Simulation summary

1T-PtS2 [P-3m1] / BLYP (remark: it relaxed far from the starting structure; the highest polar mode's) / TO phonon at Γ: 303 cm⁻¹
α-CsCl [Pm-3m], after r2SCAN+rVV10 structural relaxation / G0W0 from HSE06 / calculated least direct gap: 8.58 eV; vs experimental value: band gap = 8.3 eV